DFT results

Boltzmann equation in the hybrid HSE06 predicts that the potassium holmium copper selenide KHo2CuSe4 [Cmcm] has a proportion of lattice thermal conductivity due to interband phonon tunnelling at 300 K (Boltzmann transport, HSE06) of 8.11 %, a κ_L anisotropy (max/min) at 300 K from the HSE06 phonon BTE of 1.96, a LTC in the most thermally resistive direction at 300 K from the phonon Boltzmann equation at the HSE06 level of 1.31 W/mK, a HSE06 mean relative line width of the phonon modes at 300 K from the Peierls-Boltzmann equation of 2.46 % and an orientation-averaged phonon thermal conductivity at 300 K calculated with the HSE06 hybrid functional of 1.77 W/mK.
PBEsol predicts that Ti2Si2O7 [C2/m] has a calculated energy gap of 0.20 eV.
G0W0@r2SCAN gives dizirconium silicide (Zr2Si) [I4/mcm] a G0W0 electron lifetime at 2 eV of 7.6 fs, a G0W0 electron inelastic mean free path at 2 eV of 3.1 nm, a G0W0 electron inelastic mean free path at 5 eV of 0.5 nm, a τ_h at 2 eV (G₀W₀) of 4.1 fs and a hole λ_inel (2 eV, G₀W₀) of 1.4 nm.
r2SCAN gives the (118) surface of CdZn4O5 [I-4m2] a surface energy per unit area of 1.20 J/m2.